## double perovskite Cs2NaBiF6, positive charge carriers (holes)
r2SCAN + spin-orbit coupling results
remark: The holes are so heavy that they may hop rather than move in bands, which the calculation assumes
S at carrier concentration 1e+18 cm⁻³ and T = 300 K: 805 μV K⁻¹
S at carrier concentration 1e+19 cm⁻³ and T = 300 K: 606 μV K⁻¹
S at carrier concentration 1e+20 cm⁻³ and T = 300 K: 408 μV K⁻¹
S at carrier concentration 1e+21 cm⁻³ and T = 300 K: 205 μV K⁻¹

## Sr3GeN3 (No. 148)
HSE06 + spin-orbit coupling results
600 K intrinsic carrier concentration: 5.7e+16 per cm³
900 K intrinsic carrier concentration: 1.4e+18 per cm³

## Fr2LiBiBr6 (No. 225)
r2SCAN+rVV10 results
average frequency weighted by the Fr partial VDOS: 37 cm⁻¹
average frequency weighted by the Li partial VDOS: 196 cm⁻¹
average frequency weighted by the Bi partial VDOS: 87 cm⁻¹
average frequency weighted by the Br partial VDOS: 81 cm⁻¹

## Li2P2S6 (No. 12)
DFT (r2SCAN) results
hull distance: 16 meV/atom
cohesive energy of the solid: 3.44 eV per atom
density: 2.10 g/cm³